First-principles data

In the lab, PdBr2 (P21/c) shows a formation enthalpy of -103.4 kJ/mol, or -0.3572 eV/atom (298 K). vdW-DF-cx predicts that PdBr2 [R-3m, rhombohedral] has a ΔHf of -0.5 eV per atom. PBE+D3(BJ) gives a 2D sheet of GaS a ΔHf of -0.7 eV per atom. PBE gives Ti6BSi2 [P-62m, hexagonal] a ΔHf of -0.7 eV per atom. PBEsol gives cubic Laves phase SrPt2 (remark: doubtful: it includes the strain energy of another functional's geometry) a ΔHf of -0.8 eV per atom.